Calculated properties

Formula, Space group, Method, Remark, Mixing energy relative to Sc2ZrO and Sc2ZrS in the Cmmm structure [meV per atom]
Sc6Zr3SO2, "C2/m, no. 12", LDA, doubtful: it includes the strain energy of another functional's geometry, 33.80